Simulation summary

Calculations on ordered Cs0.5K1.5CuP (Pm, No. 6) with HSE06 hybrid DFT yield a computed largest spacing between adjacent energy levels near the Fermi level of 1.665 eV and a computed energy gap between occupied and unoccupied states of 1.665 eV.
Calculations on a neutral missing Au atom (next to 6 Ag and 6 Au) in Au2Ag7InSn2 (P3m1, No. 156) (supercell of 48 atoms) with HSEsol yield a density of states within about 0.4 eV of the Fermi energy of 0.270 states/eV per atom.